Calculated properties

At the r2SCAN+rVV10 level, melt-quenched amorphous Si0.58Mg0.42O1.03N0.36 (remark: a learned potential made the glass; this method failed its lab check; its conductivities tend to be low) shows a κAF(100 K) of 0.495 W m⁻¹ K⁻¹, a κAF(150 K) of 0.737 W m⁻¹ K⁻¹, a κAF(200 K) of 0.906 W m⁻¹ K⁻¹, a κAF(250 K) of 1.03 W m⁻¹ K⁻¹, a κAF(400 K) of 1.23 W m⁻¹ K⁻¹ and a κAF(500 K) of 1.29 W m⁻¹ K⁻¹. At the r2SCAN+rVV10 level, melt-quenched amorphous ZrO2-La2O3 (molar ratio 86.4:13.6) (remark: a learned potential made the glass; this method failed its lab check; its conductivities tend to be low) shows a κAF(600 K) of 1.05 W m⁻¹ K⁻¹. According to r2SCAN+rVV10, melt-quenched amorphous Al2O3-MgO-SiO2 (molar ratio 43.9:44.6:11.5) (remark: a learned potential made the glass; this method failed its lab check; its conductivities tend to be low) has a κAF(100 K) of 0.585 W m⁻¹ K⁻¹, a κAF(150 K) of 0.907 W m⁻¹ K⁻¹, a κAF(200 K) of 1.14 W m⁻¹ K⁻¹, a κAF(250 K) of 1.31 W m⁻¹ K⁻¹, a κAF(400 K) of 1.59 W m⁻¹ K⁻¹ and a κAF(500 K) of 1.68 W m⁻¹ K⁻¹. According to r2SCAN+rVV10, amorphous Si59Sr33Ca8 oxynitride with 49% N (remark: a learned potential made the glass; this method failed its lab check; its conductivities tend to be low) has a κAF(100 K) of 0.355 W m⁻¹ K⁻¹, a κAF(150 K) of 0.479 W m⁻¹ K⁻¹, a κAF(200 K) of 0.565 W m⁻¹ K⁻¹, a κAF(250 K) of 0.627 W m⁻¹ K⁻¹, a κAF(400 K) of 0.735 W m⁻¹ K⁻¹ and a κAF(500 K) of 0.772 W m⁻¹ K⁻¹. At the r2SCAN+rVV10 level, melt-quenched amorphous Ta2O5-Nb2O5 (molar ratio 54:46) (remark: a learned potential made the glass; the cells have voids; this method failed its lab check; its conductivities tend to be low) shows a κAF(600 K) of 0.755 W m⁻¹ K⁻¹. According to r2SCAN+rVV10, amorphous Ge41Sb25Se34 (remark: a learned potential made the glass; this method failed its lab check; its conductivities tend to be low) has a κAF(100 K) of 0.163 W m⁻¹ K⁻¹, a κAF(150 K) of 0.172 W m⁻¹ K⁻¹, a κAF(200 K) of 0.176 W m⁻¹ K⁻¹, a κAF(250 K) of 0.178 W m⁻¹ K⁻¹, a κAF(400 K) of 0.180 W m⁻¹ K⁻¹ and a κAF(500 K) of 0.181 W m⁻¹ K⁻¹. At the r2SCAN+rVV10 level, melt-quenched amorphous SiO2-SrO-CaO (molar ratio 80:12:8) (remark: a learned potential made the glass; this method failed its lab check; its conductivities tend to be low) shows a κAF(600 K) of 0.944 W m⁻¹ K⁻¹. At the r2SCAN+rVV10 level, melt-quenched amorphous SiO2-Al2O3-B2O3 (molar ratio 78.8:12.7:8.5) (remark: a learned potential made the glass; the cells have voids; this method failed its lab check; its conductivities tend to be low) shows a κAF(100 K) of 0.423 W m⁻¹ K⁻¹, a κAF(150 K) of 0.595 W m⁻¹ K⁻¹, a κAF(200 K) of 0.717 W m⁻¹ K⁻¹, a κAF(250 K) of 0.806 W m⁻¹ K⁻¹, a κAF(400 K) of 0.964 W m⁻¹ K⁻¹ and a κAF(500 K) of 1.02 W m⁻¹ K⁻¹. At the r2SCAN+rVV10 level, melt-quenched amorphous Si26Te26Ge24Se24 (remark: a learned potential made the glass; this method failed its lab check; its conductivities tend to be low) shows a κAF(600 K) of 0.155 W m⁻¹ K⁻¹. At the r2SCAN+rVV10 level, melt-quenched amorphous Si0.13C0.63N0.06H0.18 (mass density 2.643 g cm⁻³) (remark: a learned potential made the glass; the glass is under strong stress; this method failed its lab check; its conductivities tend to be low) shows a κAF(100 K) of 0.430 W m⁻¹ K⁻¹, a κAF(150 K) of 0.726 W m⁻¹ K⁻¹, a κAF(200 K) of 0.979 W m⁻¹ K⁻¹, a κAF(250 K) of 1.19 W m⁻¹ K⁻¹, a κAF(400 K) of 1.59 W m⁻¹ K⁻¹ and a κAF(500 K) of 1.74 W m⁻¹ K⁻¹. According to r2SCAN+rVV10, amorphous Ge44Se35Te21 (remark: a learned potential made the glass; this method failed its lab check; its conductivities tend to be low) has a κAF(100 K) of 0.154 W m⁻¹ K⁻¹, a κAF(150 K) of 0.163 W m⁻¹ K⁻¹, a κAF(200 K) of 0.166 W m⁻¹ K⁻¹, a κAF(250 K) of 0.168 W m⁻¹ K⁻¹, a κAF(400 K) of 0.170 W m⁻¹ K⁻¹ and a κAF(500 K) of 0.171 W m⁻¹ K⁻¹. According to r2SCAN+rVV10, amorphous Si78Zr22 oxynitride with 29% N (remark: a learned potential made the glass; this method failed its lab check; its conductivities tend to be low) has a κAF(100 K) of 0.407 W m⁻¹ K⁻¹, a κAF(150 K) of 0.583 W m⁻¹ K⁻¹, a κAF(200 K) of 0.712 W m⁻¹ K⁻¹, a κAF(250 K) of 0.807 W m⁻¹ K⁻¹, a κAF(400 K) of 0.981 W m⁻¹ K⁻¹ and a κAF(500 K) of 1.04 W m⁻¹ K⁻¹. At the r2SCAN+rVV10 level, melt-quenched amorphous Te52Sb34P14 (remark: a learned potential made the glass; this method failed its lab check; its conductivities tend to be low) shows a κAF(100 K) of 0.154 W m⁻¹ K⁻¹, a κAF(150 K) of 0.161 W m⁻¹ K⁻¹, a κAF(200 K) of 0.163 W m⁻¹ K⁻¹, a κAF(250 K) of 0.164 W m⁻¹ K⁻¹, a κAF(400 K) of 0.166 W m⁻¹ K⁻¹ and a κAF(500 K) of 0.166 W m⁻¹ K⁻¹. According to r2SCAN+rVV10, melt-quenched amorphous S44Te32Sb15Ge9 (remark: a learned potential made the glass; this method failed its lab check; its conductivities tend to be low) has a κAF(100 K) of 0.136 W m⁻¹ K⁻¹, a κAF(150 K) of 0.144 W m⁻¹ K⁻¹, a κAF(200 K) of 0.148 W m⁻¹ K⁻¹, a κAF(250 K) of 0.150 W m⁻¹ K⁻¹, a κAF(400 K) of 0.152 W m⁻¹ K⁻¹ and a κAF(500 K) of 0.153 W m⁻¹ K⁻¹. At the r2SCAN+rVV10 level, melt-quenched amorphous Si0.64Mg0.27Ca0.09O1.13N0.34 (remark: a learned potential made the glass; this method failed its lab check; its conductivities tend to be low) shows a κAF(600 K) of 1.25 W m⁻¹ K⁻¹. According to r2SCAN+rVV10, melt-quenched amorphous SiO2-BaO-GeO2 (molar ratio 73:17:10) (remark: a learned potential made the glass; this method failed its lab check; its conductivities tend to be low) has a κAF(600 K) of 0.821 W m⁻¹ K⁻¹.